Relaxed structures from a DFT study of the reaction O-H* + SiBr4 → O-SiBr3* + HBr (first ligand exchange) on hydroxylated α-Al2O3(0001), with 15.3 bridging OH per nm²

They can include metastable forms, forms that only their symmetry keeps from distorting, and reference structures, such as a clean host or a free molecule. Many lattices were held, and may come from another functional. Learned potentials proposed many of the starting structures, and made any amorphous part.

A slab (49 Al, 4 Br, 21 H, 84 O and 1 Si atoms), relaxed in r2SCAN+rVV10 with the first 35 atoms held:
159
Lattice="12.5758 0 0 -6.2879 10.891 0 0 0 25" pbc="T T F"
Al 0.001 0 6
Al 8.085 1.556 6
Al 3.594 3.112 6
Al -0.897 4.668 6
Al 7.187 6.224 6
Al 2.696 7.78 6
Al -1.796 9.335 6
O 11.002 0.59 6.137
O 1.299 1.069 6.137
O 3.871 1.453 6.137
O 6.511 2.146 6.137
O 9.383 2.625 6.137
O -0.621 3.009 6.137
O 2.019 3.702 6.137
O 4.892 4.181 6.137
O 7.464 4.565 6.137
O -2.472 5.258 6.137
O 0.401 5.737 6.137
O 2.972 6.121 6.137
O 5.612 6.814 6.137
O -4.091 7.293 6.137
O -1.519 7.677 6.137
O 1.121 8.369 6.137
O 3.994 8.848 6.137
O 6.565 9.233 6.137
O -3.37 9.925 6.137
O -0.498 10.404 6.137
O 2.074 10.789 6.137
Al 5.391 1.038 7.002
Al 0.899 2.594 7.002
Al 8.984 4.149 7.002
Al 4.492 5.705 7.002
Al 0.001 7.261 7.002
Al -4.491 8.817 7.002
Al 3.594 10.373 7.002
Al 2.695 0.519 7.278
Al 10.78 2.075 7.279
Al 6.289 3.631 7.278
Al 1.797 5.187 7.277
Al -2.694 6.743 7.278
Al 5.39 8.299 7.279
Al 0.899 9.855 7.278
O 4.276 0.066 8.278
O 6.787 0.559 8.276
O 9.598 0.932 8.276
O -0.215 1.622 8.277
O 2.296 2.115 8.275
O 5.107 2.488 8.276
O 7.869 3.179 8.278
O 10.381 3.671 8.275
O 0.616 4.044 8.276
O 3.378 4.735 8.277
O 5.889 5.227 8.276
O 8.7 5.6 8.276
O -1.113 6.29 8.278
O 1.398 6.783 8.276
O 4.209 7.155 8.277
O 6.971 7.845 8.278
O -3.093 8.339 8.276
O -0.283 8.711 8.278
O 2.479 9.402 8.278
O 4.991 9.894 8.275
O -4.774 10.266 8.277
Al 8.086 1.555 9.149
Al 3.594 3.111 9.147
Al -0.896 4.666 9.148
Al 7.187 6.222 9.149
Al 2.696 7.778 9.148
Al -6.287 10.89 9.148
Al -1.795 9.334 9.15
Al 5.388 1.039 9.606
Al 0.896 2.595 9.606
Al 8.982 4.151 9.606
Al 4.488 5.706 9.605
Al -0.002 7.262 9.605
Al -4.494 8.818 9.608
Al 3.59 10.374 9.607
O 8.358 0.122 10.459
O 11.186 0.477 10.461
O 1.11 0.962 10.459
O 3.868 1.677 10.457
O 6.696 2.034 10.462
O 9.196 2.52 10.46
O -0.624 3.233 10.456
O 2.207 3.592 10.458
O 4.704 4.076 10.459
O 7.462 4.79 10.456
O -2.286 5.146 10.463
O 0.213 5.632 10.46
O 2.97 6.345 10.459
O 5.796 6.701 10.465
O 8.297 7.188 10.463
O -1.521 7.902 10.46
O 1.305 8.258 10.462
O 3.805 8.744 10.461
O 6.562 9.455 10.459
O -3.186 9.814 10.464
O -0.686 10.3 10.464
Al 2.695 0.519 11.381
Al 10.781 2.074 11.38
Al 6.289 3.63 11.377
Al 1.797 5.185 11.381
Al -2.692 6.741 11.382
Al 5.389 8.296 11.383
Al 0.898 9.854 11.383
Al 12.554 0.02 11.715
Al 8.062 1.577 11.716
Al 3.573 3.132 11.712
Al -0.918 4.688 11.716
Al 7.166 6.244 11.716
Al 2.669 7.8 11.715
Al -1.819 9.358 11.719
O 0.625 4.206 12.548
O 6.936 0.445 12.605
H 4.817 0.607 12.644
O 9.605 1.099 12.559
O -0.423 1.542 12.619
O 2.436 2.003 12.587
H 0.332 2.158 12.634
O 5.115 2.656 12.554
O 7.661 3.099 12.622
O -2.043 3.553 12.603
H 8.416 3.714 12.642
O 3.169 4.649 12.629
O 6.044 5.107 12.598
H 3.922 5.268 12.648
O 8.709 5.765 12.558
O -1.32 6.208 12.626
O 1.545 6.666 12.598
H -0.562 6.821 12.643
O 4.211 7.326 12.56
O 6.76 7.762 12.63
O -2.943 8.222 12.604
O -0.277 8.881 12.563
O 2.27 9.321 12.623
O 5.141 9.778 12.604
H 3.023 9.938 12.643
O -4.768 10.434 12.559
O -2.223 10.879 12.628
H 7.514 8.379 12.65
H 7.328 0.163 13.436
H 2.802 1.743 13.436
H -1.643 3.265 13.428
H 6.441 4.803 13.419
H 1.92 6.383 13.437
H -2.548 7.935 13.433
H 5.535 9.497 13.434
H 9.773 1.353 13.467
H 5.279 2.901 13.465
H 0.819 4.429 13.459
H 8.887 6.011 13.467
H 4.358 7.602 13.466
H -0.104 9.133 13.47
H -4.595 10.689 13.466
Br 4.858 5.829 15.715
Br 3.803 2.404 15.885
Br 1.349 5.069 15.945
Si 3.374 4.455 16.551
Br 3.473 4.506 18.743

A slab (49 Al, 4 Br, 21 H, 84 O and 1 Si atoms), relaxed in r2SCAN+rVV10 with the first 35 atoms held:
159
Lattice="12.5758 0 0 -6.2879 10.891 0 0 0 25" pbc="T T F"
Al 0.001 0 6
Al 8.085 1.556 6
Al 3.594 3.112 6
Al -0.897 4.668 6
Al 7.187 6.224 6
Al 2.696 7.78 6
Al -1.796 9.335 6
O 11.002 0.59 6.137
O 1.299 1.069 6.137
O 3.871 1.453 6.137
O 6.511 2.146 6.137
O 9.383 2.625 6.137
O -0.621 3.009 6.137
O 2.019 3.702 6.137
O 4.892 4.181 6.137
O 7.464 4.565 6.137
O -2.472 5.258 6.137
O 0.401 5.737 6.137
O 2.972 6.121 6.137
O 5.612 6.814 6.137
O -4.091 7.293 6.137
O -1.519 7.677 6.137
O 1.121 8.369 6.137
O 3.994 8.848 6.137
O 6.565 9.233 6.137
O -3.37 9.925 6.137
O -0.498 10.404 6.137
O 2.074 10.789 6.137
Al 5.391 1.038 7.002
Al 0.899 2.594 7.002
Al 8.984 4.149 7.002
Al 4.492 5.705 7.002
Al 0.001 7.261 7.002
Al -4.491 8.817 7.002
Al 3.594 10.373 7.002
Al 2.695 0.515 7.28
Al 10.779 2.072 7.28
Al 6.293 3.631 7.278
Al 1.797 5.189 7.274
Al -2.697 6.743 7.275
Al 5.391 8.299 7.282
Al 0.901 9.855 7.277
O 4.279 0.069 8.277
O 6.789 0.559 8.277
O 9.601 0.929 8.278
O -0.211 1.622 8.281
O 2.295 2.125 8.287
O 5.114 2.494 8.283
O 7.87 3.174 8.279
O 10.378 3.666 8.271
O 0.623 4.045 8.29
O 3.381 4.728 8.28
O 5.885 5.217 8.287
O 8.697 5.596 8.275
O -1.124 6.293 8.263
O 1.397 6.783 8.27
O 4.208 7.151 8.276
O 6.972 7.846 8.277
O -3.094 8.341 8.273
O -0.286 8.714 8.276
O 2.479 9.401 8.277
O 4.993 9.893 8.278
O -4.772 10.271 8.277
Al 3.605 3.112 9.127
Al -0.92 4.669 9.136
Al 8.093 1.551 9.157
Al 7.192 6.223 9.155
Al 2.696 7.782 9.151
Al -1.805 9.338 9.153
Al -6.284 10.886 9.159
Al 5.408 1.024 9.609
Al 0.891 2.587 9.613
Al 8.971 4.142 9.613
Al 4.505 5.71 9.616
Al -0.019 7.292 9.584
Al -4.492 8.812 9.61
Al 3.598 10.366 9.615
O 3.862 1.658 10.431
O 0.158 5.649 10.402
O 2.968 6.31 10.439
O 8.364 0.111 10.462
O 11.195 0.476 10.464
O 1.124 0.971 10.471
O 6.7 2.033 10.464
O 9.202 2.511 10.463
O -0.622 3.235 10.453
O 2.243 3.625 10.511
O 4.68 4.092 10.534
O 7.459 4.783 10.464
O -2.297 5.133 10.462
O 5.814 6.701 10.453
O 8.307 7.179 10.455
O -1.527 7.899 10.454
O 1.315 8.233 10.461
O 3.813 8.725 10.455
O 6.573 9.464 10.461
O -3.184 9.808 10.463
O -0.675 10.285 10.462
Al 1.684 5.237 11.222
Al 2.695 0.491 11.408
Al 10.784 2.065 11.397
Al 6.319 3.63 11.423
Al -2.694 6.73 11.391
Al 5.41 8.303 11.401
Al 0.917 9.829 11.396
Al 12.559 0.021 11.736
Al 8.069 1.559 11.726
Al 3.623 3.016 11.665
Al -0.926 4.67 11.718
Al 7.17 6.248 11.723
Al 2.721 7.774 11.737
Al -1.805 9.338 11.721
O 5.134 2.667 12.53
O 0.685 4.228 12.478
O 1.663 6.55 12.533
O 4.265 7.334 12.518
O 6.932 0.427 12.597
O 9.611 1.094 12.565
O -0.415 1.55 12.618
O 2.468 2.029 12.598
H 0.337 2.167 12.644
O 7.679 3.083 12.624
O -2.027 3.549 12.615
O 6.055 5.109 12.619
O 8.709 5.762 12.563
O -1.309 6.197 12.603
H -0.582 6.843 12.632
O 6.787 7.775 12.606
O -2.94 8.215 12.594
H 7.545 8.382 12.646
O -0.263 8.841 12.559
O 2.268 9.286 12.621
O 5.138 9.788 12.593
O -4.76 10.453 12.579
O -2.212 10.861 12.608
H 4.842 0.567 12.658
H 8.437 3.693 12.663
H 3.03 9.89 12.678
H 0.826 4.471 13.406
H 4.343 5.062 13.386
H 7.266 0.18 13.464
H 9.779 1.32 13.481
H 2.797 1.842 13.49
H 5.226 2.675 13.49
H -1.661 3.282 13.464
H 6.437 4.864 13.469
H 8.858 5.994 13.482
H 1.779 6.309 13.46
H 4.49 7.267 13.452
H -2.602 7.957 13.457
H -0.079 9.045 13.478
H 5.428 9.489 13.459
H -4.592 10.688 13.493
O 3.535 4.635 13.753
Br 4.04 2.34 15.538
Si 3.522 4.613 15.481
Br 1.276 5.202 15.51
Br 5.154 6.266 15.562
Br 3.493 4.6 17.835

A slab (49 Al, 4 Br, 21 H, 84 O and 1 Si atoms), relaxed in r2SCAN+rVV10 with the first 35 atoms held:
159
Lattice="12.5758 0 0 -6.2879 10.891 0 0 0 25" pbc="T T F"
Al 0.001 0 6
Al 8.085 1.556 6
Al 3.594 3.112 6
Al -0.897 4.668 6
Al 7.187 6.224 6
Al 2.696 7.78 6
Al -1.796 9.335 6
O 11.002 0.59 6.137
O 1.299 1.069 6.137
O 3.871 1.453 6.137
O 6.511 2.146 6.137
O 9.383 2.625 6.137
O -0.621 3.009 6.137
O 2.019 3.702 6.137
O 4.892 4.181 6.137
O 7.464 4.565 6.137
O -2.472 5.258 6.137
O 0.401 5.737 6.137
O 2.972 6.121 6.137
O 5.612 6.814 6.137
O -4.091 7.293 6.137
O -1.519 7.677 6.137
O 1.121 8.369 6.137
O 3.994 8.848 6.137
O 6.565 9.233 6.137
O -3.37 9.925 6.137
O -0.498 10.404 6.137
O 2.074 10.789 6.137
Al 5.391 1.038 7.002
Al 0.899 2.594 7.002
Al 8.984 4.149 7.002
Al 4.492 5.705 7.002
Al 0.001 7.261 7.002
Al -4.491 8.817 7.002
Al 3.594 10.373 7.002
Al 2.697 0.521 7.283
Al 10.779 2.074 7.28
Al 6.288 3.627 7.281
Al 1.797 5.182 7.279
Al -2.695 6.742 7.274
Al 5.392 8.3 7.275
Al 0.898 9.858 7.276
O 4.279 0.071 8.277
O 6.79 0.557 8.272
O 9.598 0.928 8.277
O -0.217 1.625 8.272
O 2.294 2.128 8.295
O 5.109 2.495 8.288
O 7.869 3.176 8.279
O 10.375 3.669 8.27
O 0.619 4.046 8.287
O 3.379 4.729 8.292
O 5.883 5.222 8.281
O 8.697 5.598 8.27
O -1.12 6.291 8.268
O 1.4 6.777 8.275
O 4.203 7.15 8.277
O 6.972 7.845 8.272
O -3.089 8.341 8.272
O -0.281 8.711 8.273
O 2.485 9.399 8.278
O 4.992 9.889 8.279
O -4.769 10.269 8.267
Al 0.01 0.011 9.143
Al -0.913 4.663 9.143
Al 7.19 6.221 9.138
Al 2.692 7.777 9.129
Al 8.085 1.549 9.155
Al 3.601 3.104 9.191
Al -1.792 9.343 9.152
Al 5.387 1.041 9.621
Al 0.899 2.599 9.626
Al 8.969 4.141 9.609
Al 4.489 5.689 9.597
Al -0.018 7.274 9.59
Al -4.469 8.82 9.592
Al 3.595 10.37 9.608
O 1.108 0.959 10.45
O -0.638 3.231 10.448
O 0.17 5.639 10.423
O 5.79 6.714 10.443
O 8.304 7.182 10.443
O 1.318 8.251 10.439
O 6.587 9.47 10.428
O 8.368 0.107 10.462
O 11.188 0.464 10.46
O 3.863 1.684 10.461
O 6.706 2.03 10.456
O 9.198 2.512 10.461
O 2.223 3.634 10.525
O 4.673 4.094 10.524
O 7.447 4.79 10.454
O -2.306 5.14 10.459
O 2.978 6.31 10.486
O -1.521 7.903 10.452
O 3.824 8.708 10.472
O -3.176 9.813 10.452
O -0.671 10.293 10.46
Al 1.689 5.207 11.317
Al 5.462 8.332 11.304
Al 2.703 0.507 11.395
Al 10.777 2.063 11.392
Al 6.286 3.622 11.406
Al -2.692 6.745 11.387
Al 0.915 9.844 11.393
Al 12.556 0.019 11.719
Al 8.064 1.578 11.728
Al -0.96 4.675 11.721
Al 7.198 6.239 11.695
Al 2.669 7.772 11.679
Al -1.803 9.353 11.719
Al 3.581 3.135 11.824
O 2.42 1.962 12.528
O 5.157 2.619 12.53
O 0.61 4.244 12.502
O 5.971 5.174 12.524
H 4.653 6.247 12.485
O 1.603 6.612 12.516
O 6.964 0.416 12.604
O 9.604 1.089 12.564
O -0.439 1.525 12.61
O 7.653 3.109 12.61
O 10.528 3.539 12.616
O 8.707 5.763 12.557
O -1.334 6.209 12.603
H -0.595 6.84 12.632
O 4.276 7.186 12.59
O 6.769 7.766 12.564
O -2.947 8.224 12.583
H 7.515 8.388 12.638
O -0.256 8.854 12.556
O 2.314 9.258 12.621
O 5.13 9.724 12.563
O -4.78 10.415 12.558
O -2.222 10.854 12.613
H 4.785 0.614 12.676
H 0.32 2.132 12.657
H 8.401 3.727 12.671
H 3.055 9.89 12.659
O 3.251 4.437 13.169
H -2.619 7.966 13.449
H 5.483 9.455 13.417
H 7.317 0.175 13.465
H 9.779 1.33 13.475
H 2.42 1.844 13.487
H 5.351 2.717 13.47
H -1.673 3.283 13.465
H 0.761 4.233 13.454
H 6.078 5.049 13.479
H 8.85 5.968 13.482
H 1.592 6.484 13.475
H -0.105 9.106 13.469
H -4.591 10.649 13.47
H 4.42 7.323 13.565
Si 3.217 4.45 14.781
Br 1.414 2.849 15.327
Br 5.011 6.175 15.352
Br 4.669 2.947 15.745
Br 1.775 6.056 15.652

A slab (49 Al, 4 Br, 21 H, 84 O and 1 Si atoms), relaxed in r2SCAN+rVV10 with the first 35 atoms held:
159
Lattice="12.5758 0 0 -6.2879 10.891 0 0 0 25" pbc="T T F"
Al 0.001 0 6
Al 8.085 1.556 6
Al 3.594 3.112 6
Al -0.897 4.668 6
Al 7.187 6.224 6
Al 2.696 7.78 6
Al -1.796 9.335 6
O 11.002 0.59 6.137
O 1.299 1.069 6.137
O 3.871 1.453 6.137
O 6.511 2.146 6.137
O 9.383 2.625 6.137
O -0.621 3.009 6.137
O 2.019 3.702 6.137
O 4.892 4.181 6.137
O 7.464 4.565 6.137
O -2.472 5.258 6.137
O 0.401 5.737 6.137
O 2.972 6.121 6.137
O 5.612 6.814 6.137
O -4.091 7.293 6.137
O -1.519 7.677 6.137
O 1.121 8.369 6.137
O 3.994 8.848 6.137
O 6.565 9.233 6.137
O -3.37 9.925 6.137
O -0.498 10.404 6.137
O 2.074 10.789 6.137
Al 5.391 1.038 7.002
Al 0.899 2.594 7.002
Al 8.984 4.149 7.002
Al 4.492 5.705 7.002
Al 0.001 7.261 7.002
Al -4.491 8.817 7.002
Al 3.594 10.373 7.002
Al 2.696 0.519 7.281
Al 10.779 2.073 7.279
Al 6.29 3.628 7.28
Al 1.798 5.184 7.279
Al -2.696 6.743 7.274
Al 5.391 8.3 7.277
Al 0.899 9.858 7.276
O 4.279 0.071 8.278
O 6.788 0.559 8.273
O 9.597 0.93 8.272
O -0.213 1.628 8.271
O 2.296 2.128 8.294
O 5.11 2.495 8.286
O 7.869 3.176 8.279
O 10.378 3.668 8.272
O 0.622 4.046 8.288
O 3.377 4.728 8.296
O 5.882 5.22 8.285
O 8.697 5.597 8.27
O -1.117 6.291 8.269
O 1.402 6.776 8.277
O 4.201 7.146 8.278
O 6.97 7.843 8.27
O -3.09 8.34 8.27
O -0.282 8.711 8.273
O 2.481 9.4 8.276
O 4.99 9.89 8.275
O -4.77 10.27 8.266
Al 0.006 0.008 9.146
Al -0.91 4.664 9.141
Al 7.189 6.223 9.139
Al 2.693 7.783 9.133
Al -1.795 9.34 9.149
Al 8.088 1.548 9.156
Al 3.604 3.104 9.176
Al 5.393 1.037 9.615
Al 0.897 2.595 9.62
Al 8.971 4.142 9.607
Al 4.49 5.695 9.61
Al -0.015 7.274 9.59
Al -4.48 8.82 9.595
Al 3.598 10.37 9.613
O 11.193 0.486 10.438
O 1.111 0.961 10.45
O 0.176 5.64 10.43
O 8.305 7.182 10.438
O 1.316 8.24 10.441
O 6.579 9.469 10.422
O -3.176 9.811 10.449
O 8.363 0.112 10.454
O 3.867 1.681 10.459
O 6.703 2.032 10.461
O 9.195 2.514 10.462
O -0.626 3.238 10.458
O 2.214 3.622 10.537
O 4.676 4.083 10.522
O 7.451 4.792 10.451
O -2.301 5.143 10.455
O 2.981 6.3 10.508
O 5.784 6.714 10.456
O -1.521 7.901 10.451
O 3.816 8.7 10.457
O -0.673 10.293 10.461
Al 1.694 5.202 11.322
Al 5.449 8.342 11.339
Al 2.693 0.497 11.383
Al 10.777 2.063 11.39
Al 6.292 3.633 11.393
Al -2.695 6.745 11.384
Al 0.918 9.841 11.386
Al 12.55 0.02 11.725
Al 8.065 1.575 11.733
Al -0.957 4.676 11.713
Al 7.192 6.252 11.695
Al 2.683 7.772 11.69
Al -1.805 9.349 11.716
Al 3.586 3.102 11.785
O 2.411 1.954 12.541
O 5.158 2.615 12.546
O 5.988 5.172 12.541
O 1.605 6.61 12.542
O 5.111 9.763 12.499
O -4.776 10.41 12.542
O 6.965 0.417 12.617
O 9.609 1.099 12.551
O -0.431 1.54 12.613
O 7.647 3.111 12.613
O 10.514 3.55 12.599
O 0.607 4.242 12.554
O 8.707 5.765 12.554
O -1.324 6.208 12.606
H -0.597 6.853 12.617
O 6.762 7.761 12.564
O -2.942 8.221 12.584
O -0.261 8.853 12.553
O 2.29 9.27 12.59
O -2.22 10.859 12.611
H 4.81 0.594 12.653
H 0.331 2.144 12.652
H 8.403 3.721 12.669
H 4.629 6.366 12.695
O 4.248 7.287 12.683
H 7.475 8.412 12.676
H 3.046 9.879 12.669
O 3.257 4.417 13.106
H 2.637 1.691 13.44
H -2.607 7.965 13.447
H 7.357 0.142 13.453
H 9.827 1.188 13.48
H 5.442 2.678 13.46
H -1.717 3.269 13.451
H 0.678 4.57 13.456
H 6.206 4.961 13.456
H 8.851 6.005 13.47
H 1.668 6.513 13.498
H -0.096 9.11 13.462
H 5.157 9.566 13.462
H -4.637 10.566 13.478
H 4.345 7.709 13.661
Si 3.31 4.338 14.689
Br 4.446 8.684 15.34
Br 3.091 2.306 15.611
Br 5.178 5.06 15.627
Br 1.656 5.515 15.622

A slab (49 Al, 4 Br, 21 H, 84 O and 1 Si atoms), relaxed in r2SCAN+rVV10 with the first 35 atoms held:
159
Lattice="12.5758 0 0 -6.2879 10.891 0 0 0 25" pbc="T T F"
Al 0.001 0 6
Al 8.085 1.556 6
Al 3.594 3.112 6
Al -0.897 4.668 6
Al 7.187 6.224 6
Al 2.696 7.78 6
Al -1.796 9.335 6
O 11.002 0.59 6.137
O 1.299 1.069 6.137
O 3.871 1.453 6.137
O 6.511 2.146 6.137
O 9.383 2.625 6.137
O -0.621 3.009 6.137
O 2.019 3.702 6.137
O 4.892 4.181 6.137
O 7.464 4.565 6.137
O -2.472 5.258 6.137
O 0.401 5.737 6.137
O 2.972 6.121 6.137
O 5.612 6.814 6.137
O -4.091 7.293 6.137
O -1.519 7.677 6.137
O 1.121 8.369 6.137
O 3.994 8.848 6.137
O 6.565 9.233 6.137
O -3.37 9.925 6.137
O -0.498 10.404 6.137
O 2.074 10.789 6.137
Al 5.391 1.038 7.002
Al 0.899 2.594 7.002
Al 8.984 4.149 7.002
Al 4.492 5.705 7.002
Al 0.001 7.261 7.002
Al -4.491 8.817 7.002
Al 3.594 10.373 7.002
Al 2.696 0.519 7.278
Al 10.78 2.075 7.278
Al 6.289 3.631 7.278
Al 1.798 5.187 7.278
Al -2.694 6.742 7.279
Al 5.39 8.298 7.278
Al 0.899 9.854 7.277
O 4.276 0.067 8.278
O 6.787 0.559 8.276
O 9.598 0.932 8.276
O -0.215 1.623 8.278
O 2.296 2.115 8.276
O 5.107 2.488 8.277
O 7.869 3.179 8.278
O 10.381 3.671 8.277
O 0.616 4.044 8.277
O 3.378 4.733 8.278
O 5.889 5.226 8.277
O 8.7 5.6 8.278
O -1.114 6.29 8.279
O 1.397 6.782 8.275
O 4.21 7.155 8.276
O 6.971 7.846 8.279
O -3.093 8.338 8.277
O -0.283 8.711 8.277
O 2.479 9.402 8.277
O 4.991 9.894 8.275
O -4.774 10.267 8.277
Al 8.086 1.555 9.149
Al 3.595 3.11 9.149
Al 2.696 7.778 9.146
Al -1.795 9.334 9.149
Al -6.287 10.89 9.148
Al -0.896 4.666 9.151
Al 7.187 6.222 9.151
Al 5.388 1.038 9.606
Al 0.897 2.594 9.606
Al 8.981 4.151 9.607
Al 4.49 5.705 9.606
Al -0.003 7.261 9.606
Al -4.494 8.817 9.607
Al 3.591 10.374 9.605
O 8.359 0.12 10.456
O 11.189 0.479 10.458
O 1.112 0.964 10.462
O 3.87 1.678 10.46
O 6.696 2.034 10.464
O 9.195 2.52 10.461
O -0.622 3.233 10.459
O 2.205 3.588 10.463
O 4.705 4.075 10.463
O 7.463 4.789 10.462
O -2.287 5.145 10.467
O 0.212 5.631 10.463
O 2.969 6.344 10.454
O 5.798 6.7 10.463
O 8.297 7.188 10.464
O -1.521 7.9 10.46
O 1.305 8.257 10.462
O 3.805 8.743 10.458
O 6.563 9.456 10.459
O -3.186 9.813 10.464
O -0.686 10.298 10.459
Al 2.696 0.518 11.382
Al 10.781 2.073 11.378
Al 6.291 3.629 11.384
Al 1.798 5.184 11.379
Al -2.693 6.741 11.383
Al 5.389 8.296 11.381
Al 0.899 9.852 11.381
Al 12.554 0.019 11.714
Al 8.064 1.574 11.716
Al 3.572 3.132 11.717
Al -0.92 4.687 11.72
Al 7.164 6.245 11.719
Al 2.673 7.798 11.711
Al -1.819 9.356 11.716
O 9.609 1.095 12.548
O 6.936 0.44 12.596
H 4.824 0.601 12.641
O -0.424 1.539 12.623
O 2.45 1.997 12.606
H 0.33 2.154 12.644
O 5.114 2.656 12.564
O 7.663 3.093 12.628
O -2.044 3.552 12.605
H 8.42 3.705 12.648
O 0.623 4.209 12.561
O 3.169 4.654 12.623
O 6.044 5.108 12.608
H 3.922 5.272 12.643
O 8.707 5.769 12.565
O -1.318 6.211 12.628
O 1.551 6.662 12.599
H -0.564 6.827 12.637
O 4.213 7.319 12.552
O 6.759 7.765 12.628
O -2.94 8.221 12.607
H 7.51 8.385 12.648
O -0.276 8.88 12.561
O 2.274 9.318 12.625
O 5.134 9.78 12.592
H 3.028 9.935 12.634
O -4.769 10.434 12.562
O -2.219 10.877 12.623
H 7.319 0.161 13.433
H 2.856 1.705 13.427
H -1.648 3.251 13.428
H 6.447 4.82 13.431
H 1.96 6.373 13.42
H -2.534 7.933 13.429
H 5.502 9.502 13.436
H 9.797 1.306 13.462
H 5.278 2.923 13.469
H 0.801 4.462 13.467
H 8.874 6.036 13.469
H 4.367 7.581 13.461
H -0.11 9.151 13.465
H -4.605 10.7 13.467
Br 0.93 7.877 15.764
Br 8.472 0.358 15.874
Br 4.479 8.463 15.945
Si 2.494 9.185 16.564
Br 2.411 9.165 18.756

A slab (49 Al, 4 Br, 21 H, 84 O and 1 Si atoms), relaxed in r2SCAN+rVV10 with the first 35 atoms held:
159
Lattice="12.5758 0 0 -6.2879 10.891 0 0 0 25" pbc="T T F"
Al 0.001 0 6
Al 8.085 1.556 6
Al 3.594 3.112 6
Al -0.897 4.668 6
Al 7.187 6.224 6
Al 2.696 7.78 6
Al -1.796 9.335 6
O 11.002 0.59 6.137
O 1.299 1.069 6.137
O 3.871 1.453 6.137
O 6.511 2.146 6.137
O 9.383 2.625 6.137
O -0.621 3.009 6.137
O 2.019 3.702 6.137
O 4.892 4.181 6.137
O 7.464 4.565 6.137
O -2.472 5.258 6.137
O 0.401 5.737 6.137
O 2.972 6.121 6.137
O 5.612 6.814 6.137
O -4.091 7.293 6.137
O -1.519 7.677 6.137
O 1.121 8.369 6.137
O 3.994 8.848 6.137
O 6.565 9.233 6.137
O -3.37 9.925 6.137
O -0.498 10.404 6.137
O 2.074 10.789 6.137
Al 5.391 1.038 7.002
Al 0.899 2.594 7.002
Al 8.984 4.149 7.002
Al 4.492 5.705 7.002
Al 0.001 7.261 7.002
Al -4.491 8.817 7.002
Al 3.594 10.373 7.002
Al 2.696 0.519 7.279
Al 10.78 2.075 7.279
Al 6.288 3.631 7.279
Al 1.797 5.187 7.278
Al -2.694 6.742 7.278
Al 5.39 8.298 7.278
Al 0.899 9.855 7.278
O 4.276 0.067 8.279
O 6.788 0.559 8.277
O 9.599 0.932 8.278
O -0.216 1.622 8.279
O 2.296 2.115 8.277
O 5.107 2.488 8.278
O 7.869 3.178 8.279
O 10.381 3.67 8.277
O 0.616 4.043 8.278
O 3.378 4.733 8.279
O 5.889 5.226 8.276
O 8.7 5.599 8.278
O -1.114 6.289 8.278
O 1.398 6.782 8.274
O 4.209 7.155 8.276
O 6.971 7.846 8.278
O -3.093 8.338 8.276
O -0.283 8.711 8.276
O 2.48 9.402 8.277
O 4.991 9.895 8.276
O -4.773 10.268 8.277
Al 3.595 3.11 9.15
Al 7.187 6.222 9.15
Al 2.696 7.778 9.146
Al -1.794 9.334 9.149
Al -6.286 10.89 9.149
Al 8.086 1.555 9.15
Al -0.897 4.666 9.15
Al 5.388 1.038 9.607
Al 0.896 2.595 9.608
Al 8.98 4.15 9.607
Al 4.489 5.705 9.606
Al -0.002 7.262 9.606
Al -4.492 8.817 9.606
Al 3.591 10.374 9.606
O 8.36 0.122 10.461
O 11.186 0.478 10.466
O 1.111 0.964 10.463
O 3.87 1.679 10.461
O 6.694 2.033 10.466
O 9.195 2.519 10.463
O -0.623 3.232 10.462
O 2.203 3.59 10.466
O 4.705 4.077 10.464
O 7.462 4.789 10.46
O -2.288 5.144 10.465
O 0.212 5.63 10.46
O 2.969 6.344 10.455
O 5.799 6.7 10.461
O 8.298 7.187 10.461
O -1.522 7.901 10.457
O 1.308 8.259 10.456
O 3.806 8.743 10.457
O 6.565 9.457 10.456
O -3.185 9.813 10.464
O -0.686 10.299 10.46
Al 2.698 0.518 11.382
Al 10.78 2.071 11.384
Al 6.288 3.629 11.385
Al 1.796 5.186 11.383
Al -2.693 6.741 11.381
Al 5.392 8.297 11.376
Al 0.899 9.851 11.38
Al 12.556 0.019 11.716
Al 8.06 1.574 11.718
Al 3.57 3.134 11.718
Al -0.921 4.687 11.718
Al 7.165 6.243 11.716
Al 2.674 7.798 11.711
Al -1.818 9.355 11.717
O 4.219 7.321 12.547
O -0.274 8.875 12.549
O 6.935 0.44 12.601
H 4.826 0.597 12.647
O 9.6 1.1 12.57
O -0.424 1.538 12.628
O 2.448 1.998 12.606
H 0.331 2.153 12.648
O 5.111 2.661 12.57
O 7.662 3.096 12.625
O -2.042 3.551 12.61
H 8.417 3.712 12.642
O 0.621 4.214 12.566
O 3.169 4.656 12.626
O 6.045 5.11 12.611
H 3.921 5.276 12.638
O 8.707 5.766 12.561
O -1.321 6.21 12.623
O 1.542 6.67 12.59
H -0.565 6.825 12.637
O 6.763 7.765 12.62
O -2.942 8.221 12.604
H 7.517 8.381 12.642
O 2.269 9.315 12.625
O 5.145 9.774 12.597
O -4.765 10.433 12.56
O -2.219 10.876 12.624
H 3.022 9.932 12.654
H 7.315 0.153 13.436
H 2.853 1.706 13.427
H -1.633 3.258 13.43
H 6.462 4.817 13.427
H 1.919 6.406 13.434
H -2.536 7.927 13.425
H 5.538 9.47 13.42
H 9.742 1.396 13.47
H 5.267 2.944 13.472
H 0.785 4.491 13.469
H 8.876 6.029 13.467
H 4.39 7.557 13.46
H -0.073 9.095 13.459
H -4.594 10.691 13.466
Br 3.185 6.533 15.79
Br 3.845 10.069 15.776
Br 0.464 8.882 16.062
Si 2.563 8.489 16.588
Br 2.739 8.444 18.775
